Simulation summary

Calculations on a-Zr-Hf-Si-Sr-O-N (cation ratio Zr:Hf:Si:Sr = 39:27:18:16, N/(N+O) = 0.32) with r2SCAN with HSE06's shift (remark: a learned potential made the glass) yield a calculated Tauc bandgap E$_{g}$ of 3.73 eV and a refractive index n at λ = 633 nm of 2.181. With r2SCAN with HSE06's shift, we obtain for a-Si$_{3}$C$_{2}$ (density 2.342 g/cm³) (remark: a learned potential made the glass; this method failed a lab check: refractive index) a refractive index n at λ = 633 nm of 2.929. Calculations on a-AlHfO$_{x}$ (Al:Hf = 55:45) with r2SCAN with HSE06's shift (remark: a learned potential made the glass) yield a calculated Tauc bandgap E$_{g}$ of 5.80 eV and a refractive index n at λ = 633 nm of 1.888. With r2SCAN with HSE06's shift, we obtain for a-In–Ge–Te (11 at.% In, 40 at.% Ge and 49 at.% Te) (remark: a learned potential made the glass; this method failed a lab check: Tauc gap, between like materials) a calculated Tauc bandgap E$_{g}$ of 0.276 eV. With DFT (r2SCAN), we obtain for amorphous Hf82La18 oxide (remark: a learned potential made the glass) a static relative permittivity of 21.5. With r2SCAN+rVV10, we obtain for amorphous Zn73Sn22In5 oxide (remark: a learned potential made the glass) a density of 5.959 g/cm³, a Young modulus of 102 GPa, an average cation CN of 4.67, a mean bond distance of 2.022 angstrom and an energy of formation of -1.62 eV atom⁻¹. With r2SCAN+rVV10, we obtain for amorphous Ga76Zn24 oxide (remark: a learned potential made the glass) a density of 5.197 g/cm³, a Young modulus of 99.9 GPa, an average cation CN of 4.38, a mean bond distance of 1.903 angstrom and an energy of formation of -1.91 eV atom⁻¹. Calculations on a-Hf-Ba-O-N (cation ratio Hf:Ba = 68:32, N/(N+O) = 0.05) with r2SCAN with HSE06's shift (remark: a learned potential made the glass) yield a calculated Tauc bandgap E$_{g}$ of 4.55 eV and a refractive index n at λ = 633 nm of 1.994. Calculations on a-AlHfO$_{x}$ (Al:Hf = 73:27) with r2SCAN+rVV10 (remark: a learned potential made the glass) yield a density of 5.342 g/cm³, a Young modulus of 156 GPa, an average cation CN of 5.14, a mean bond distance of 1.912 angstrom and an energy of formation of -3.37 eV atom⁻¹. With r2SCAN+rVV10, we obtain for a-Ge–Te–Se (5 at.% Ge, 90 at.% Te and 5 at.% Se) (remark: a learned potential made the glass) a density of 5.589 g/cm³, a Young modulus of 17.9 GPa, a mean coordination number of 2.34, a mean bond distance of 2.781 angstrom and an energy of formation of 0.106 eV atom⁻¹. With r2SCAN+rVV10, we obtain for a-AsSe (atomic ratio As:Se = 20:80) (remark: a learned potential made the glass) a density of 4.279 g/cm³, a Young modulus of 12.3 GPa, a mean coordination number of 2.20, a mean bond distance of 2.396 angstrom and an energy of formation of 0.0311 eV atom⁻¹. With r2SCAN with HSE06's shift, we obtain for a-Si–N–O (74 at.% Si, 17 at.% N and 9 at.% O, density 2.383 g/cm³) (remark: a learned potential made the glass; this method failed a lab check: refractive index) a refractive index n at λ = 633 nm of 3.537. With r2SCAN with HSE06's shift, we obtain for amorphous Zn50In36W14 oxide (remark: a learned potential made the glass) a refractive index n at λ = 633 nm of 2.065. With r2SCAN with HSE06's shift, we obtain for a-Si–Te–Se (47 at.% Si, 27 at.% Te and 26 at.% Se) (remark: a learned potential made the glass) a refractive index n at λ = 1550 nm of 2.713. With DFT (r2SCAN), we obtain for a-TiNbAlO$_{x}$ (Ti:Nb:Al = 36:33:31) (remark: a learned potential made the glass) a static relative permittivity of 18.6. With DFT (r2SCAN), we obtain for a-As–Sb–Te (12 at.% As, 31 at.% Sb and 57 at.% Te) (remark: a learned potential made the glass) a static relative permittivity of 43.6. Calculations on a-Ge–Si–As–Te–Se (18 at.% Ge, 10 at.% Si, 30 at.% As, 34.4 at.% Te and 7.6 at.% Se) with r2SCAN+D3 (remark: a learned potential made the glass) yield a ΔE$_{f}$ of 0.0370 eV atom⁻¹. With DFT (r2SCAN), we obtain for a-In-Zn-O (cation ratio In:Zn = 52:48) (remark: a learned potential made the glass) a static relative permittivity of 14.8. With r2SCAN+rVV10, we obtain for amorphous silicon phosphorus oxide (P/(Si+P) = 0.05) (remark: a learned potential made the glass) a density of 2.238 g/cm³, a Young modulus of 61.7 GPa, an average cation CN of 3.99, a mean bond distance of 1.619 angstrom and an energy of formation of -2.91 eV atom⁻¹. Calculations on a-Sn–Ge–Te–Se (8 at.% Sn, 26 at.% Ge, 21 at.% Te and 45 at.% Se) with r2SCAN with HSE06's shift (remark: a learned potential made the glass) yield a refractive index n at λ = 1550 nm of 3.433. Calculations on a-SiN (atomic ratio Si:N = 46:54, density 2.994 g/cm³) with r2SCAN with HSE06's shift (remark: a learned potential made the glass; this method failed a lab check: refractive index) yield a refractive index n at λ = 633 nm of 2.318. Calculations on a-Ge–Sb–Se (13 at.% Ge, 53 at.% Sb and 34 at.% Se) with r2SCAN with HSE06's shift (remark: a learned potential made the glass; this method failed a lab check: Tauc gap, between like materials) yield a calculated Tauc bandgap E$_{g}$ of 0.319 eV. Calculations on a-Ga–Ge–As–Te (6 at.% Ga, 11 at.% Ge, 17 at.% As and 66 at.% Te) with r2SCAN with HSE06's shift (remark: a learned potential made the glass; this method failed a lab check: Tauc gap, between like materials) yield a calculated Tauc bandgap E$_{g}$ of 0.735 eV. Calculations on a-SiAlPO$_{x}$ (Si:Al:P = 40:30:30) with r2SCAN+rVV10 (remark: a learned potential made the glass) yield a density of 2.465 g/cm³, a Young modulus of 74.1 GPa, an average cation CN of 4.07, a mean bond distance of 1.639 angstrom and an energy of formation of -2.83 eV atom⁻¹.